formula  symmetry  system  theory  remark  result
gas-phase reaction SiH2Me2 → SiHMe2 + H  -  -  CCSD(T)//PBE0-D3(BJ)  -  bond dissociation energy at 298 K (as an enthalpy) 391.6 kJ/mol
Al$_{2}$O$_{3}$ film on the Al$_{0.25}$Ga$_{0.75}$N(0001) substrate  -  Al atom (bonded to 4 O at 1.74 to 1.86 Å; 2.3 Å from the defect's centre; 4.1 Å into the amorphous Al2O3 from the interface at the N face (000-1) of Al0.25Ga0.75N) at an O vacancy (charge 0; 3.2 Å into the amorphous Al2O3 from the interface at the N face (000-1) of Al0.25Ga0.75N) in a stack  PBEsol ΔSCF on HSE06 geometries  atoms' shifts narrowly missed their lab check; one small model of the interface; the glass has partly ordered; the frozen core made Al's shifts 12% off in test molecules  ΔE$_{B}$(Al 2p) relative to the same atom in the defect-free system -0.43 eV; initial-state component of the Al 2p CLS vs. the same atom in the defect-free cell 0.03 eV; ΔE$_{B}$^final(Al 2p), screening term only, vs. the same atom without the defect -0.46 eV
O vacancy with added N near the amorphous Al$_{2}$O$_{3}$/amorphous InGa$_{3}$Zn$_{2}$O$_{8}$ interface  -  at a depth of 0.7 Å in amorphous Al$_{2}$O$_{3}$ from interface 1  HSE06  one site in one model; the glass itself may hold the carrier; a lower electronic state wasn't relaxed; includes a wider rearrangement of the stack; its depth differs with its charge; this method missed its lab check  defect level (+3/+2) above E$_{V}$ of a-InGa$_{3}$Zn$_{2}$O$_{8}$ 0.74 eV
substitutional tantalum on an titanium site in a-Ti$_{42}$Si$_{8}$N$_{50}$  -  site-averaged  RPBE on r2SCAN geometries  not checked against measurements; a learned potential made the glass; other atoms move most in some hops; sites were chosen for an easy hop of the host's atom  ΔQ relative to Ti self-diffusion (ΔE$_{m}$ − E$_{b}$, vacancy mechanism, E$_{b}$ > 0 for attraction) 0.26 eV
Ca-Si co-doped wurtzite AlN with 16.7% Ca and 16.7% Si on the cation sites  -  (0001) film, +1% epitaxial strain, one Al$_{32}$Ca$_{8}$Si$_{8}$N$_{48}$ SQS supercell  r2SCAN+rVV10  -  mean Bader charge on Al atoms 2.49 e; mean Bader charge on Ca atoms 1.43 e; mean Bader charge on Si atoms 3.12 e; mean Bader charge on N atoms -2.42 e
the gas-phase dissociative ionization e⁻ + SiH2(OMe) → SiH2⁺ + OCH3 + 2 e⁻  -  -  r2SCAN-D4//ωB97X-D3(BJ)  not checked against measurements  minimum energy thermochemically required for the reaction at 0 K 12.70 eV
Ru(0001), with a quarter layer of O in hcp hollows (2×2)  -  reaction TiCl4 → TiCl3* + Cl* (dissociative adsorption), 1.01 nm² cell  transition-state theory on r2SCAN+rVV10  this method missed its lab check on barriers; the saddle may be that of another motion  base-10 logarithm of the rate constant (s⁻¹) at 100 °C, with the adsorbed state as the initial state 8.5; base-10 logarithm of the rate constant (s⁻¹) at 200 °C, with the adsorbed state as the initial state 9.3; base-10 logarithm of the rate constant (s⁻¹) at 300 °C, with the adsorbed state as the initial state 9.9; base-10 logarithm of the rate constant (s⁻¹) at 400 °C, with the adsorbed state as the initial state 10.3
hydroxylated monoclinic ZrO2(-111), with 4.5 bridging OH per nm²  -  reaction Zr(NMe2)4 → Zr(NMe2)3* + NMe2* (Zr(NMe2)4 = tetrakis(dimethylamido)zirconium) at a full inhibitor layer of acetic acid (bound by AcOH + OH* → C2H3O2* + H2O; 4.5 per nm²), less one molecule per cell,, 1.33 nm² cell, gas at 10 Pa  transition-state theory on HSE06-D3(BJ)//r2SCAN+rVV10  not checked against measurements; from a constrained structure, not a true saddle; with estimated vibrations  log10(k/s⁻¹) from the adsorbed state at 250 °C 0.0
clean Ta(110)  -  reaction HfCl4 → HfCl2* + Cl* + Cl* (in which further bonds part too), surface cell area 1.23 nm², p = 10 Pa  transition-state theory on rev-vdW-DF2//r2SCAN+rVV10  this method missed its lab check on sticking probabilities; a higher saddle may lie on the way; other bonds change too  log10(k_−1/s⁻¹) for the reverse step at 250 °C 10.1
otherwise H-passivated (110) surface of Si  -  band of the bend of SiH bonded to two Cl and Si (the higher in wavenumber of 2 such; one mode per cell) at the reacting site after the step SiH2Cl2(g) → SiHCl2* + H* (at two bonded surface atoms (bare Si and bare Si)), cell area 1.3 nm²  PBEsol  not checked against measurements; the product may have lower forms; rough, from few k-points  sum of the two in-plane components of the infrared intensity per cell 79 km/mol
gaseous InMe3  -  name: trimethylindium (TMIn)  ωB97M-V//ωB97X-D3(BJ)  -  RMS radius of the excess-electron orbital in the relaxed anion 2.4 Å
clean Pt(111)  -  tricarbonyl(2,3-dimethylbutadiene)ruthenium adsorbed, 1.07 nm² supercell  rev-vdW-DF2//r2SCAN+rVV10  this method missed its lab check on desorption; its electronic state is in doubt; the adsorbed molecule has a nearly broken bond  ΔE$_{ads}$ for the molecularly adsorbed state (negative = stable) -2.44 eV
hydroxylated α-cristobalite SiO$_{2}$(101) (single silanols, 4.9 OH/nm²)  -  band of the Si-O stretch of OH bonded to Si (mixed with the bend of CH bonded to two C and Hf; motion of the slab's own bonds; the lower in wavenumber of 2 such; 2 modes per cell) at the reacting site after the step O-H* + HfCp(NMe2)3 → O-Hf(C5H5)(NMe2)2* + HNMe2, cell area 1.6 nm²  r2SCAN+rVV10  such values missed their lab check in r2SCAN+rVV10; the product may have lower forms  position of the band's lowest-lying mode in the harmonic approximation 906 cm-1; upper end of the band's harmonic frequency range 920 cm-1; harmonic IR band position for out-of-plane polarization 920 cm-1; harmonic vibrational wavenumber for polarisation in the surface plane 907 cm-1
4H-SiC  P63mc  interstitial Au, net spin 1 μB at charge +2 and 0 μB at charge +1, in a metastable form at charge +1  DD-r2SCAN  -  (+2/+1) defect level above the top of the valence band 0.64 eV; (+2/+1) defect level below the bottom of the conduction band 2.86 eV
Rh  Fm-3m  Cr on Rh's site  PBEsol  -  m$_{loc}$ (solute) 0.7 μ_B; ΔM$_{tot}$ (defective minus pristine cell) 0.3 μ_B
Ce-doped monoclinic HfO$_{2}$ (P21/c) with 6.25% of cation sites substituted  -  on a (001) polar-phase template at -2% epitaxial strain, in its own energetically favored orientation, one Hf$_{30}$Ce$_{2}$O$_{64}$ quasirandom configuration  LDA  not checked against measurements  relative energy with respect to the ferroelectric Pca2_1 film -20.6 meV per formula unit